Simulation summary

Calculations on orthorhombic Ti3SiGe (space group Cmcm, No. 63) with DFT (PBEsol) yield a compression modulus of 132 GPa.